V2Se3SH2 [Cm] by HSE06+D3 -> density 5.355 g/cm³, average nearest-neighbour interatomic distance 2.132 Å, lattice constant a 11.00 Å, b-axis length 6.350 Å, cell length c 7.552 Å, cell angle beta (conventional cell) 118.7 deg
AgCuAl2Se4 [Amm2] by HSE06 -> density 4.816 g/cm³, average nearest-neighbour interatomic distance 2.439 Å
AuCuO [Cmcm] by r2SCAN -> density 9.950 g/cm³, average nearest-neighbour interatomic distance 1.946 Å, lattice constant a 3.729 Å, b-axis length 7.386 Å, cell length c 6.701 Å, average distance from the O site to its 5 nearest neighbors 2.264 Å
NSe [P21/c] by rev-vdW-DF2 -> density 4.322 g/cm³, average nearest-neighbour interatomic distance 1.829 Å, lattice constant a 4.427 Å, b-axis length 4.760 Å, cell length c 7.173 Å, cell angle beta (conventional cell) 109.0 deg; vs expt.: NSe (monoclinic, C2/c): density 4.2 g/cm³
Ir8FeCo [Cmmm] by r2SCAN -> density 19.86 g/cm³, average nearest-neighbour interatomic distance 2.669 Å, lattice constant a 3.830 Å, b-axis length 18.84 Å, cell length c 3.831 Å, average distance from the Ir site to its 12 nearest neighbors 2.701 Å
Rb2InBr4Cl [I4mm] by r2SCAN -> density 3.528 g/cm³, average nearest-neighbour interatomic distance 2.830 Å, lattice constant a 7.894 Å, cell length c 9.680 Å, average distance from the Rb site to its 10 nearest neighbors 3.753 Å
ScBiH2ClI3 [P3m1] by HSE06+D3 -> density 5.689 g/cm³, average nearest-neighbour interatomic distance 2.619 Å, lattice constant a 3.867 Å, cell length c 30.30 Å, average distance from the Bi site to its 3 nearest neighbors 2.233 Å
ZnSiSb2 [Pna2_1] by HSE06 -> density 5.071 g/cm³, average nearest-neighbour interatomic distance 2.591 Å, lattice constant a 7.347 Å, b-axis length 8.555 Å, cell length c 7.023 Å, average distance from the Sb site to its 2 nearest neighbors 2.587 Å
YSc4Ir5 [P4/mmm], under biaxial strain of +0.8% in the (001) plane by r2SCAN -> density 11.71 g/cm³, average nearest-neighbour interatomic distance 2.803 Å
fcc rhodium metal, under biaxial strain of -2% in the (110) plane by r2SCAN -> density 12.80 g/cm³, average nearest-neighbour interatomic distance 2.633 Å, shortest Rh nearest-neighbour distance 2.633 Å, longest Rh bond length in the first coordination shell 2.724 Å, lattice strain perpendicular to the (110) planes 1.370 %; vs expt.: unstrained Rh (fcc, Fm-3m): density 12.4 g/cm³ (293 K)
La3Cu3Sb4 [I-43d], +0.75% biaxial strain in the (110) plane by r2SCAN -> density 7.440 g/cm³, average nearest-neighbour interatomic distance 2.823 Å, shortest Cu nearest-neighbour distance 2.728 Å, longest Cu bond length in the first coordination shell 3.045 Å, lattice strain perpendicular to the (110) planes -0.433 %
IrSn2 [Fm-3m], +0.8% biaxial strain in the (001) plane by r2SCAN -> density 10.95 g/cm³, average nearest-neighbour interatomic distance 2.767 Å, shortest Ir nearest-neighbour distance 2.767 Å, longest Ir bond length in the first coordination shell 2.767 Å, lattice strain perpendicular to the (001) planes -0.913 %
AuCuPdSn [Ama2] by r2SCAN -> density 12.28 g/cm³, average nearest-neighbour interatomic distance 2.693 Å, lattice constant a 4.604 Å, b-axis length 9.937 Å, cell length c 5.740 Å, average distance from the Pd site to its 12 nearest neighbors 2.860 Å
Fe4Pt3Co [C2/m] by PBEsol -> density 14.07 g/cm³, average nearest-neighbour interatomic distance 2.556 Å, lattice constant a 8.229 Å, b-axis length 3.765 Å, cell length c 7.405 Å, cell angle beta (conventional cell) 116.8 deg
Cd2SnSiAs4 [Fmm2] by r2SCAN -> density 5.334 g/cm³, average nearest-neighbour interatomic distance 2.478 Å
Ti3Bi2Sb [Cmcm] by r2SCAN -> density 8.772 g/cm³, average nearest-neighbour interatomic distance 2.785 Å, lattice constant a 3.668 Å, b-axis length 10.31 Å, cell length c 13.69 Å, average distance from the Ti site to its 9 nearest neighbors 3.007 Å